Calculated properties

With r2SCAN+U, we obtain for tetragonal Sr<sub>2</sub>BiFeO<sub>6</sub> (I4/m, No. 87) a theoretical rate of change of the minimum vertical gap with the natural logarithm of volume of -3.28 eV, a d ln μ/d ln V of the magnetic moment μ of 0.00 and a bulk modulus under hydrostatic loading of 146 GPa.